Computed values

r²SCAN+rVV10 run on skutterudite IrAs3(100) covered by bcc Na(100) finished: shortest film–substrate distance = 2.81 Å, dipole-induced potential shift at the interface = -2.68 eV